Simulation summary

HgZn₂S₃(11-20) slab (space group P3m1), 3.9 Å thick film | HSE06 | calculated minimum direct band gap 3.120 eV
BaPbHf₂O₆ (space group Pmm2), substitutional N on the O site (N_O) (site 4 of 4), 16.7% N doping | LAK | total spin magnetic moment of the cell 1 μ_B | maximum site-projected spin moment 0.590 μ_B
SrLa₃Ti₄O₁₂ (space group Pmm2), substitutional N on the O site (N_O) (site 2 of 6), 1/24 substitution | SevenNet-l3i5 (machine-learned potential) | substitution energy E_sub 2.61 eV
Ta₃Mo₈(001) slab (space group C2/m), 11.9 Å thick film | PBEsol | E_surf 3.55 J m⁻²
Sc8Cd3Ag (space group C2/m) | MACE-MPA-0 (machine-learned potential) | E_f -0.17 eV atom⁻¹
Ba₅Co₅O₁₄ (space group P-3m1), substitutional F on the O site (F_O) (site 1 of 3), 1/14 substitution | r2SCAN | a-axis lattice constant 5.666 Å | unit cell dimension c 11.86 Å | d_avg (doped site to nearest atom) 1.974 Å | per-atom volume change ΔV/V0 0.873 %
Sb4Te3 (space group C2/m), Mn substituting for Sb (site 4 of 4), 1 in 24 | LDA (remark: doubtful: the moment doesn't fit the electron count, so bands are partly filled on this k-mesh) | total spin magnetic moment of the cell 4.229 μ_B | maximum site-projected spin moment 4.256 μ_B
Si₂GeO₆ (space group Cm) | LDA (remark: doubtful: it includes the strain energy of another functional's geometry) | energy relative to the composition-weighted average of GeO₂ and SiO₂ in their C2/m forms 22.73 meV atom⁻¹
Zn₃Se₂Te (space group I-4m2) | Stillinger-Weber (force field) | Voigt–Reuss–Hill shear modulus 31.08 GPa | Hill Young's modulus EH 81.80 GPa | C11 132.2 GPa | C12 45.40 GPa | C13 54.66 GPa | C33 97.09 GPa
V₃Au₂ (space group I4/mmm) | r2SCAN+SOC | volume per atom 14.8 Å^3/atom
Ta6W5Al (space group C2/m), neutral Ta vacancy (next to 2 Al, 6 Ta and 6 W), 24-atom cell | HSE06 | average DOS within approximately ±0.4 eV of the Fermi level 0.595 states/eV per atom
Y3PdCu2 (space group P4/mmm), (110) surface, 7.3 Å film | PBEsol | workfunction 3.29 eV
Ca₄Ga₂N (space group I4₁/amd) | PBEsol | a-axis lattice constant 4.741 Å | unit cell dimension c 27.90 Å | density ρ 3.323 g/cm3 | mean NN distance 2.530 Å | minimum atomic pair distance r_min 2.329 Å
AgCu₃Ni₂Sn₂ (space group C2/m) | r2SCAN | a-axis lattice constant 7.429 Å | unit-cell parameter b 4.352 Å | unit cell dimension c 7.429 Å | density ρ 9.514 g/cm3 | mean NN distance 2.563 Å | avg. distance from Ag to its 14 NNs 2.835 Å
TaRhP (space group Pnma) | PET-MAD-S 1.6 (machine-learned potential) | volume per atom 14.2 Å^3/atom
Ga₂Te₅ (space group I4/m), substitutional vanadium on the Ga site, 1/8 substitution | HSE06 | a-axis lattice constant 8.124 Å | unit cell dimension c 6.929 Å | avg. dopant–NN distance (4 neighbors) 2.675 Å | per-atom volume change ΔV/V0 0.157 %